DFT results

Calculations on Cs2CaI4 in I4/mmm with TASK yield a calculated smallest direct gap of 5.445 eV.
Calculations on AlBAs2 in P-4m2 ((001) biaxial strain, ε = -0.5%) with TM yield a volume of 17.7 Å³ per atom.
Calculations on BaZnO2 in P3_121 (under uniaxial strain of -2% in the [1-100] direction) with rigid-ion Morse (force field) yield a lowest optical phonon at the zone centre (negative if imaginary) of 87.66 cm⁻¹.
Calculations on InAu2Bi in Pm (at 8 GPa) with MS1 yield a density of states within about 0.2 eV of the Fermi level of 0.358 states/eV per atom and a mean Fermi velocity of 10.28 10⁵ m/s.